{"compound": "NbOI2-structured monolayer HfOI2", "system": "energy-minimized from a polar starting model", "method": "PBEsol", "remark": "not checked against measurements; it has no polar well", "calculated electronic band gap [eV]": 1.13}
{"compound": "Mg/Zr co-doped zinc-blende Al0.75Sc0.25N (2.08% Mg and 2.08% Zr, as fractions of cation sites)", "system": "relaxed lattice parameters and positions (zero stress), one Al34Sc12ZrMgN48 SQS, no configurational averaging", "method": "HSE06 on r²SCAN+rVV10 geometries", "remark": "this method missed its lab check", "calculated electronic band gap (counting any defect levels) [eV]": 3.75}